Computed values

Cr₄InAuS₈ (F-43m, No. 216) (600 K) was studied in r²SCAN, where its 100 × F_cubic/F_harmonic at classical thermal displacements equals 23, its 100 × τ_4ph⁻¹/τ_total⁻¹ for heat-carrying modes equals 21 and its wave-like tunneling share of κ_L in percent equals 17. Within r2SCAN+U+rVV10 and HSE06, WRb₂Cl₆ (C2/m, No. 12) is found to have a static relative permittivity of 5.8. Within r²SCAN, AuNiF (Pmn2₁, No. 31) is found to have a one-dimensional rms displacement of Ni atoms at 0 K of 0.044 Å, a one-dimensional rms displacement of Au atoms at 0 K of 0.034 Å and a one-dimensional rms displacement of F atoms at 0 K of 0.063 Å. Within HSE06, SrSb₂O₆ (strontium metaantimonate) (P6₃/mcm, No. 193) is found to have a high-frequency dielectric constant of 3.12, a refractive index of 1.77, a linear birefringence of 0.159, a below-bandgap Fresnel reflectance of 0.077 and an electronic polarizability of 13.0 Å³ per formula unit. Within r²SCAN, IrGaCaO₆ (P-31c, No. 163) (600 K) is found to have a lattice component of thermal conductivity (κ_l) of 2.2 W/m·K, a lattice thermal conductivity κ_l in the absence of isotopic disorder of 2.2 W/m·K, a lattice thermal conductivity including grain-boundary scattering (100 nm grains) of 1.9 W/m·K, a phonon thermal diffusivity of 0.73 mm²/s, a C_V of 3.07 MJ/(m³ K) and a heat-capacity-weighted anharmonic linewidth-to-frequency ratio in percent of 7.2. Within r²SCAN, BaSi7P10 (P1) is found to have a temperature derivative of the energy gap at 300 K of -0.32 meV/K, a band gap ZPR of -75 meV, a ΔE_g at 300 K relative to the static-lattice gap of -135 meV, an E_g(300 K) − E_g(0 K) of -60 meV and a ⟨ε_∞⟩ of 10.00. Within r²SCAN, Fe₂EuP₂ (I4/mmm, No. 139) is found to have a vibrational free energy at 50 K of 40 meV per atom, a vibrational free energy at 100 K of 37 meV per atom, a vibrational free energy at 200 K of 21 meV per atom, a vibrational free energy at 298 K of -4 meV per atom, a vibrational free energy at 600 K of -124 meV per atom and a vibrational free energy at 1000 K of -341 meV per atom. Within r²SCAN, BiIrS (P213) is found to have a max. EO coefficient r_ij of 1.43 pm/V, a maximum n³r of 122 pm/V, a maximum n³r/ε with ε along the applied field of 4.74 pm/V and a refractive index of 4.404. Within r2SCAN+rVV10, C4H8Cl2NpO3 (C2/c) is found to have a mean on-site interatomic force constant (IFC) for Np of 762 N/m, a mean on-site interatomic force constant (IFC) for H of 230 N/m, a mean on-site interatomic force constant (IFC) for C of 800 N/m, a mean on-site interatomic force constant (IFC) for O of 326 N/m and a mean on-site interatomic force constant (IFC) for Cl of 67 N/m. Within r2SCAN+rVV10, TlFeSe2 (C2/m) (remark: without LO-TO splitting) is found to have a highest optical phonon frequency at Γ of 309 cm-1. Ba2MgSbAs (Cmc21) was studied in r2SCAN+rVV10, where its one-dimensional rms displacement of Ba atoms at 298 K equals 0.121 Å, its one-dimensional rms displacement of Mg atoms at 298 K equals 0.122 Å, its one-dimensional rms displacement of Sb atoms at 298 K equals 0.115 Å and its one-dimensional rms displacement of As atoms at 298 K equals 0.105 Å. ZnBa₂PN (P2₁/m, No. 11) was studied in r2SCAN+rVV10, where its RMS atomic displacement (P, a axis, 298 K) equals 0.102 Å, its b-axis RMS displacement of P at 298 K equals 0.086 Å, its rms vibrational amplitude of phosphorus in the c direction at 298 K equals 0.120 Å, its RMS atomic displacement (N, a axis, 298 K) equals 0.099 Å, its b-axis RMS displacement of N at 298 K equals 0.108 Å and its rms vibrational amplitude of nitrogen in the c direction at 298 K equals 0.124 Å. Within r²SCAN, PrZnSbO (P4/nmm) (at 600 K) is found to have a median speed of heat-carrying phonons along the highest-κ direction of 1.8 km s⁻¹ and a median relaxation time of heat-carrying phonons along the highest-κ direction of 2.4 ps. Co₃ZnO₇ (R-3, No. 148) (600 K) was studied in r2SCAN+U, where its median MFP of heat-carrying phonons equals 40 nm, its v_median of heat-carrying phonons equals 3.8 km s⁻¹ and its median heat-carrier lifetime equals 10 ps. Within r²SCAN, double perovskite RuTbSr₂O₆ (600 K) is found to have a frequency ω at which the normalized cumulative κ_L of 100 nm grains reaches 50% of 62 cm-1 and a frequency ω at which the normalized cumulative κ_L of 100 nm grains reaches 90% of 207 cm-1. Within r²SCAN, β-strontium cyanamide is found to have a per-axis u_rms of C at T = 0 K of 6.1 pm, a per-axis u_rms of C at T = 300 K of 11.4 pm, a per-axis u_rms of N at T = 0 K of 6.8 pm, a per-axis u_rms of N at T = 300 K of 13.2 pm, a per-axis u_rms of Sr at T = 0 K of 4.5 pm and a per-axis u_rms of Sr at T = 300 K of 11.8 pm.